compound	symmetry	system	theory	mean outward shift of the defect site's first shell of neighbours [Å]	largest shift of a host atom [Å]
Ni3Cu2Ga	Cmmm	neutral Ni vacancy (next to 6 Cu, 2 Ga and 4 Ni), 36-atom cell	r²SCAN	-0.027	0.065
monoclinic Mo3Re2S10	Cm	neutral Re-site vacancy (site 2 of 2), 30 atoms/cell	r2SCAN+D3(BJ)	0.030	0.307